Simulation summary

[GGA-PBEsol] a-Ti36Al54O10, from a melt-quench simulation (remark: a learned potential made the glass): shortest O–O distance = 2.38 Å, separation of the closest O–Ti pair = 1.88 Å, separation of the closest O–Al pair = 1.79 Å, shortest Ti–Ti distance = 2.59 Å, separation of the closest Ti–Al pair = 2.51 Å, shortest Al–Al distance = 2.48 Å